DFT results

hexagonal HfMnGaC (space group P-6m2) by MACE-MPA-0 (machine-learned potential) (remark: without LO-TO splitting) → highest-frequency Γ mode without LO–TO splitting 548 1/cm